First-principles data

1. monoclinic monopotassium oxalate (KHC₂O₄) (space group P2₁/c), (102̄) surface plane, top layer O, then C: r2SCAN+rVV10 surface formation energy 0.2 J m-2
2. orthorhombic Zn₂BeO₃ (space group Imm2), zinc-site vanadium, optimal growth conditions for forming the defect: r2SCAN with HSE06 band edges (remark: further charges may be stable) defect formation energy E^f for a mid-gap Fermi level 0.08 eV